First-principles data

formula & space group & case & theory & remark & result \\
\hline
ordered Hf$_{0.5}$Zr$_{0.5}$S$_{2}$ & - & 2D sheet, uniaxial ε = +2.4% along the shortest lattice translation & HSE06@PBE & - & ionization potential (IP) 6.99 eV \\
ordered PbZr$_{0.5}$Ti$_{0.5}$O$_{3}$ & I4mm, tetragonal & -2.4% biaxial strain parallel to (001) & DFT-r2SCAN & doubtful & half-trace of the in-plane stress tensor (compression negative) -3.374 GPa \\
CuMn2BiSe4 & Cm & - & MACE-MPA-0+D3(BJ) (machine-learned potential) & - & enthalpy of formation -0.31 eV per atom \\
ordered Ta$_{0.2}$Nb$_{0.8}$N & R$\bar{3}$m, rhombohedral & under 6 GPa & DFT-PBE & - & volume per atom 10.6 Å³/atom \\